* Ag-Zn-In compound Ag<sub>4</sub>ZnIn<sub>7</sub> (P-3m1): r²SCAN nearest neighbours (Zn–In) 2.88 Å, nearest neighbours (Ag–In) 2.92 Å
* ordered Cs<sub>0.5</sub>K<sub>0.5</sub>NiCl<sub>4</sub> (R-3): r2SCAN+U+rVV10 nearest neighbours (Ni–Cl) 2.15 Å, nearest neighbours (K–Cl) 3.12 Å, nearest neighbours (Cs–Cl) 3.54 Å
* NaAg<sub>5</sub>F<sub>6</sub> (sodium silver fluoride) (C2/m): r²SCAN nearest neighbours (Na–F) 2.25 Å, nearest neighbours (Ag–F) 2.41 Å
* Ag<sub>4</sub>Cl<sub>2</sub>F<sub>3</sub> (C2/c): r²SCAN nearest neighbours (Ag–F) 2.24 Å, nearest neighbours (Ag–Cl) 2.46 Å
* KPuO4 (C2/c): r2SCAN+U nearest neighbours (Pu–O) 1.79 Å, nearest neighbours (K–O) 2.68 Å
* RbHgScCl<sub>6</sub> (rubidium mercury scandium chloride) (P-31c): r2SCAN+rVV10 nearest neighbours (Sc–Cl) 2.50 Å, nearest neighbours (Hg–Cl) 2.67 Å, nearest neighbours (Rb–Cl) 3.23 Å
* CuZn<sub>2</sub>F<sub>6</sub> (copper zinc fluoride) (P4<sub>2</sub>/mnm): r2SCAN+U nearest neighbours (Cu–F) 1.92 Å, nearest neighbours (Zn–F) 1.96 Å
* Mg2O(SO4) (C2/m): r²SCAN nearest neighbours (S–O) 1.45 Å, nearest neighbours (Mg–O) 1.91 Å